crystal & symmetry & system & measured & method & remark & result \\
\hline
Ag16O32SbSi7Zn8 & P1, no. 1 & - & - & r2SCANh & - & calculated density 6.05 g/cm3; energy relative to competing phases 40 meV per atom \\
C2Mo2V & R-3m, no. 166 & N_i center & - & r2SCAN & - & N binding energy (one added atom) 0.71 eV; volume change on inserting one N atom 4.1 Å^3; change in total magnetic moment of the cell on adding one N atom 0.00 μ_B \\
AuGeTe & P2_13, no. 198 & - & - & HSE06 with spin-orbit coupling & - & HSE06 band gap reduction due to spin-orbit coupling 0.00 eV \\
As16MoSb16Sn15Zn16 & P1, no. 1 & - & - & r2SCAN+rVV10 & the magnetic order is undecided & highest magnetic moment on any atom 1.34 μ_B; volume magnetization μ_0M 0.01 T; energy gain of the FM state over the most stable alternative spin configuration -1 meV per magnetic atom \\
tetragonal OSZr & - & - & - & a fit to the RPA's screening (on r2SCAN's bands) & - & inverse range of the dielectric screening 1.45 Å⁻¹ \\
Mg2AsN3 & Cmc21 & - & - & the study of doping limits (r2SCAN+rVV10, against HSE06's band edges) & - & E_C − E_F at the n-type doping limit 0.53 eV; p-type doping limit above the VBM 0.62 eV \\
β-As3V4 & - & - & - & r2SCAN & - & elongation of the crystal's equilibrium form 1.11; flatness of the crystal's equilibrium form 1.021; proportion of the equilibrium particle surface occupied by the dominant facet type 15 %; area-weighted mean surface energy from the Wulff construction 1.42 J m⁻²; E_form (5 nm NP) -0.453 eV atom⁻¹; sphericity (Wulff construction) 0.94 \\
Ba2O4Ti & I4/mmm, no. 139 & - & Ba2O4Ti (P21/c): density 5.3 g/cm³ (pycnometric) & r2SCAN+rVV10 & - & calculated density 6.06 g/cm3; energy relative to competing phases -10 meV per atom; atomisation energy per atom 6.31 eV atom⁻¹ \\